Computed values

ScAgSn (space group No. 189) was studied in r²SCAN, where its elastic shear modulus equals 42 GPa and its Young's modulus equals 108 GPa.
A (321) slab of Cs2Au3Bi5 (space group No. 72) was studied in r²SCAN+rVV10, where its surface energy equals 0.44 J/m^2.
Within HSEsol, Ag2InBS4 (space group No. 82) is found to have a formation energy from the elements of -0.45 eV/atom.
Within RPBE, a (013) slab of Nb2N3 (space group No. 62) (slab: large) is found to have an adsorption energy of atomic oxygen at the GGA-RPBE level of 0.141 eV.
Within r²SCAN+rVV10, O_i in La4BiTe3 (space group No. 139) is found to have an O binding energy (one added atom) of 4.58 eV, a volume change on inserting one O atom of 5.7 Å³ and a difference in total cell magnetic moment (with minus without one interstitial O atom) of 0.00 Bohr magnetons.
CaPbCl4 (space group No. 12) was studied in r²SCAN+rVV10, where its formation energy from the elements equals -2.07 eV/atom.
La8Ge3SbTe4 (space group No. 166) was studied in r²SCAN+rVV10, where its B_0 equals 58 GPa.
Within DD-RSH-CAM with spin-orbit coupling, InGaTe3 (space group No. 9) is found to have a calculated E_g^dir − E_g (DD-RSH-CAM) of 0.07 eV.